First-principles data

When Si(OEt)4 adsorbed on Si0.5Ge0.5(100)-(2×1), with one H on each dimer atom (coverage 0.82 per nm², intact) is calculated with rev-vdW-DF2//r2SCAN+rVV10 (remark: not checked against measurements; one random arrangement of the alloy), the adsorption energy (negative if bound) is -0.54 eV. We ran r2SCAN (VASP) on Al_Si at the ESF on the (111) plane in Si (silicon) in #227 (q = -1) (remark: not checked against measurements) and found that its segregation energy (on the site nearest the fault plane, negative if bound) is -0.024 eV and its segregation energy (on the lowest site near the fault, negative if bound) is -0.029 eV. When gaseous Sc(OMe) (name: methoxoscandium) is calculated with binary-encounter-Bethe (BEB) theory on Hartree-Fock orbitals with an ωB97M-V threshold (remark: not checked against measurements; its ionization threshold is unsure; Hartree-Fock's electronic state may differ from DFT's), the electron-impact ionization rate coefficient (Maxwellian electrons, kT = 2 eV) is 2.8e-15 m³/s, the electron-impact ionization rate coefficient (Maxwellian electrons, kT = 3 eV) is 1e-14 m³/s, the electron-impact ionization rate coefficient (Maxwellian electrons, kT = 5 eV) is 3.4e-14 m³/s and the electron-impact ionization rate coefficient (Maxwellian electrons, kT = 10 eV) is 1e-13 m³/s. We ran HSE06 on an In dopant on a Ti site (In_Ti) in rutile titanium dioxide (remark: a lower state may be missing; a further charge may be stable; not checked against measurements) and found that its lowest stable charge is -1 e.